Within DFT-PBEsol, InN (P-6m2) (remark: doubtful: the cell is unstable against strain in DFT) is found to have a C11 of 284.8 GPa, a C12 of 103.2 GPa, a C13 of 36.07 GPa, a C33 of 495.2 GPa and a C44 of -34.18 GPa.
trigonal In2NiZr3 (P-3m1, #164) was studied in DFT (r2SCAN) (remark: doubtful: the cell is unstable against strain in DFT), where its C11 equals 123.2 GPa, its C12 equals 116.3 GPa, its C13 equals 89.40 GPa, its C33 equals 156.4 GPa and its C44 equals 1.98 GPa.